Simulation summary

crystal & space group & system & functional & remark & change in the rigid work of separation per C atom (from the pure crystal's) [eV] & peak traction (in rigid separation) [GPa] & relative change in the peak traction (from the pure crystal's) [%] \\
\hline
NTa & P6̄m2 & decohesion at a (101̄0) layer of interstitial carbon atoms, WC-type lattice, C density 2.95 nm⁻² or 1 in 4 primitive plane cells, charge-neutral cell, cut between atomic layers 1.70 Å apart, exposing N on one side and Ta on the other & r2SCAN & not checked against measurements; r2SCAN probably overstates the clean faces' magnetism & -3.22 & 58.6 & -6.9 \\